- lead tin selenide PbSn4Se5 in I4/mmm: PET-OMat-S (machine-learned potential) energy of formation -0.5 eV per atom